Simulation summary

| compound | symmetry | system | experimental value | method | result |
|---|---|---|---|---|---|
| Hf₆NiSb₂ | P31m, #157 | Cd_Sb, site fraction 1/6 | - | DFT-PBE | substitution energy E_sub 1.89 eV |
| CuIn₂O₄ | I4₁/amd, #141 | - | - | DFT-PBEsol | density of states within about 0.4 eV of the Fermi energy 0.529 states/eV per atom; spin polarization ratio near the Fermi energy -68.60 %; largest local magnetic moment (spin contribution) 0.594 μB |
| TiTaNi4 | F-43m | neutral Ni-on-Ta antisite, 24-atom cell | - | vdW-DF-C09 | density of states within about 0.4 eV of the Fermi energy 1.123 states/eV per atom; net μ_spin per cell 0.018 μB; largest local magnetic moment (spin contribution) 0.003 μB |
| PbSiC2 | P3m1 | N substituting for C (next to 1 Si), 6.25% N | - | DFT-PBE | length of lattice vector a 3.407 angstrom; length of lattice vector c 11.47 angstrom; d_avg (doped site to nearest atom) 1.754 angstrom; change in cell volume per atom 0.018 % |
| ScInGa₂O₆ | R3, #146 | - | - | DFT (LDA) | density ρ 6.227 g/cm^3; ⟨dNN⟩ 1.955 angstrom; length of lattice vector a 5.175 angstrom; length of lattice vector c 13.63 angstrom; mean separation ⟨d⟩ between indium and its 6 closest neighbors 2.164 angstrom; mean separation ⟨d⟩ between gallium and its 6 closest neighbors 2.002 angstrom |
| CoNi₂Al₃ | P-3m1, #164 | - | - | DFT-PBE | density of states within about 0.2 eV of the Fermi energy 0.647 states/eV per atom |
| alpha-GeTe | R3m | Sb substituting for Ge, 12.5% Sb | - | DFT-PBE | computed occupied-unoccupied gap 0.000 eV |
| ZrN | - | slab model of the (10-10) surface, thickness t ≈ 8 Å | - | vdW-DF-C09 | density of states within about 0.2 eV of the Fermi energy 0.360 states/eV per atom |
| Ni₂Cu₃ | C2/m, #12 | - | - | PW91 | net spin moment 0.00 Bohr magnetons per atom |
| As₂Se₃ | - | 2D sheet | - | DFT-PBEsol | ionization potential (IP) 5.50 eV |
| ordered Hg₀.₅Zn₀.₅O | P3m1, #156 | (11-20) slab, 5.1 Å thick | - | DFT-PBE | surface energy σ 0.32 J/m² |
| ordered In₀.₅Ga₀.₅As | P3m1, #156 | - | In0.5Ga0.5As (alloy): band gap = 0.8 eV (polycrystal, 100 K, direct, n = 5e16 to 2.5e18 cm-3, photoconductivity) | LAK | computed bandgap energy 0.44 eV |